Calculated properties

monoclinic FeCoC (P2/m), spin spiral, turn angle 90° by r²SCAN (remark: doubtful) → energy relative to the FM-initialized state 43.01 meV per Fe atom
Fe2AlB2 (Cmmm), spins up-up-down by MS-B86bl (remark: doubtful) → energy relative to the FM-initialized state 95.69 meV per Fe atom
hexagonal FeNiAs (P-62m), ↑↑↓ by TM (remark: doubtful) → energy relative to the FM-initialized state 13.92 meV per Fe atom
rhombohedral Fe$_3$N$_2$ (R-3c), 120° magnetically ordered state by LDA (remark: doubtful) → energy relative to the FM-initialized state 0.877 meV per Fe atom
cubic TiFeIrZn (F-43m), up-up-down-down antiferromagnetic order by r²SCAN (remark: doubtful) → energy relative to the FM-initialized state -17.08 meV per Fe atom
rhombohedral SrFeBi$_2$O$_6$ (R3), spin spiral, turn angle 120° by HSE (remark: doubtful: the k-mesh, or the interpolation on it, may be too coarse) → energy relative to the FM-initialized state 0.516 meV per Fe atom
Fe2Ir3 (C2/m), spins up-up-down by HSEsol (remark: doubtful) → energy relative to the FM-initialized state 30.14 meV per Fe atom
tetragonal TiFe$_2$In (P4/mmm), up-up-down-down antiferromagnetic order by HSE (remark: doubtful: it includes the strain energy of another functional's geometry) → energy relative to the FM-initialized state 112.6 meV per Fe atom
trigonal CaFeTeO$_6$ (P312), ↑↑↓ by r²SCAN (remark: doubtful) → energy relative to the FM-initialized state 72.24 meV per Fe atom
Sr2FeO4 (I4/mmm), spins up-down-up-down by LDA (remark: doubtful) → energy relative to the FM-initialized state 298.0 meV per Fe atom
hexagonal FeGaO$_3$ (P6$_3$/mmc), spin spiral, turn angle 90° by GGA-PBEsol (remark: doubtful: differences from other cells or methods may come from unequal k-meshes, smearings or other settings) → energy relative to the FM-initialized state -4.127 meV per Fe atom
tetragonal PdFeCl$_4$ (I-4), ↑↓↑↓ spin order by GGA-PBEsol (remark: doubtful) → energy relative to the FM-initialized state 57.35 meV per Fe atom
CuFeCoSnGe (Pmma), spins up-down-up-down by HSE (remark: doubtful) → energy relative to the FM-initialized state 185.6 meV per Fe atom
tetragonal MgFeSn (P4/nmm), up-up-down-down antiferromagnetic order by r²SCAN (remark: doubtful) → energy relative to the FM-initialized state 95.86 meV per Fe atom
tetragonal Zr$_2$FeIr (P4/mmm), spin spiral, turn angle 120° by LDA (remark: doubtful) → energy relative to the FM-initialized state 18.49 meV per Fe atom
cubic YFe$_4$Cu$_3$O$_{12}$ (Im-3), up-up-down-down antiferromagnetic order by mBEEF (remark: doubtful) → energy relative to the FM-initialized state -191.5 meV per Fe atom
rhombohedral LaFeO$_3$ (R-3c), up-up-down-down antiferromagnetic order by GGA-PBEsol (remark: doubtful) → energy relative to the FM-initialized state 103.8 meV per Fe atom
orthorhombic Na$_2$FeBr$_4$ (Cmmm), spin spiral, turn angle 120° by LDA (remark: doubtful) → energy relative to the FM-initialized state 25.09 meV per Fe atom
FeRhPd2 (P4/mmm), spins up-up-down by LDA (VWN) (remark: doubtful) → energy relative to the FM-initialized state 28.24 meV per Fe atom
monoclinic FePdSe$_4$ (C2/m), spin spiral, turn angle 120° by rev-vdW-DF2 (remark: doubtful) → energy relative to the FM-initialized state 19.52 meV per Fe atom
TiFe4Ir (F-43m), spins tetrahedral by r²SCAN (remark: doubtful) → energy relative to the FM-initialized state 312.3 meV per Fe atom
Fe-langasite Sr$_3$Fe$_3$Si$_2$NbO$_{14}$, ↑↑↓ by r²SCAN → energy relative to the FM-initialized state -33.81 meV per Fe atom
cubic HfFe$_2$ (Fd-3m), noncoplanar tetrahedral spin state by HSE (remark: doubtful) → energy relative to the FM-initialized state 434.9 meV per Fe atom
tetragonal RuFe$_2$AlC (P4/mmm), ↑↑↓ by N12 (remark: doubtful) → energy relative to the FM-initialized state 6.759 meV per Fe atom